LiHf2N3 (P-3m1) / DFT-PBEsol / orientationally averaged effective hole mass (harmonic average): 0.747 m_e / G_VRH: 91.47 GPa / Hill Young's modulus E_H: 227.3 GPa / stiffness matrix element C11: 427.5 GPa / stiffness matrix element C12: 110.1 GPa
herzenbergite (SnS), (001) plane strained biaxially by +1.6%, remaining dimensions unchanged / DFT-PBEsol (remark: doubtful: it relaxed to a cell whose proportions differ from the given one's by over 8%) / orientationally averaged effective hole mass (harmonic average): 0.252 m_e / elastic strain energy: 3.206 meV atom⁻¹ / mean in-plane stress σ_∥ (positive = tensile): 1.363 GPa [measured: unstrained SnS (orthorhombic, Pnma): hole mass 0.95 m_e (density-of-states)]